DFT results

tetragonal GeO2, complex formed by interstitial H and Ga on the Ge site, defect charge 0, C1 point symmetry
functional: RPBE at r2SCAN's lattice
hydrogen–oxygen bond distance in the defect center: 0.993 Å
d(H···O) from the defect H to the closest acceptor it faces: 1.885 Å

sapphire (Al2O3), complex formed by interstitial H and Mg on the Al site, defect charge 0, C1 point symmetry
functional: r²SCAN
hydrogen–oxygen bond distance in the defect center: 0.998 Å
d(H···O) from the defect H to the closest acceptor it faces: 1.716 Å
total spin moment m_spin: 0 μB

HfZrO4 [Pc], complex formed by interstitial H and Al on the Zr site, polar o-phase, Hf/Zr on alternating (001) planes, q = 0, defect point group C1
functional: PBEsol at r2SCAN's lattice
remark: further local modes may be missing
hydrogen–oxygen bond distance in the defect center: 0.998 Å
d(H···O) from the defect H to the closest acceptor it faces: 1.792 Å

Si2N2O [Cmc21], vacancy of Si next to interstitial H, charge -3, C1 symmetry
functional: HSE06 at r2SCAN's lattice
hydrogen–oxygen bond distance in the defect center: 0.992 Å
d(H···N) from the defect H to the closest acceptor it faces: 1.916 Å

beta-Ga2O3 [C2/m], In on Ga's site next to interstitial H, charge +1, at a 6-fold site of Ga, C1 symmetry
functional: HSE06 at r2SCAN's lattice
H–O bond length at the defect (80-site supercell, single k-point): 0.989 Å
H···O distance from the defect's H to the nearest acceptor it faces (80-site supercell, single k-point): 1.764 Å